Calculated properties

Within r2SCAN + one-dimensional multiphonon theory with HSE06 coupling, the Li–Sc complex (Li_{Ga}–Sc_{Ga}) in wurtzite gallium nitride (P63mc) (total spin moment of 1 μB in the -1 charge state and 0 μB in the -2 charge state) (remark: from an extrapolated curve; other routes probably dominate; near or past the s-wave limit, so it only shows fast capture; such values missed their lab check badly, and real capture can be far faster) is found to have a σp (direct multiphonon, 300 K, q = -2) of 7.3e-14 cm².

The Ti–vacancy complex (Ti_{Hf}–V_{O}) in monoclinic hafnium oxide (O site, CN = 3 (Hf), d_avg = 2.08 Å, M = 1 μB (q = +1), 2 μB (q = 0)) was studied in HISS + one-dimensional multiphonon theory with HSE06 coupling (remark: a real capture probably passes through an excited state; near or past the s-wave limit, so it only shows fast capture; such values missed their lab check badly, and real capture can be far faster), where its direct non-radiative multiphonon capture cross-section for electrons at 300 K, defect initially in charge state +1 equals 2.1e-14 cm².